1. ZrNi4Al8 (R-3m): DFT-r2SCAN magnetic moment 0.0 μB/atom
2. Na₃BN₂ (No. 14): DFT-r2SCAN magnetic moment 0.0 μB/atom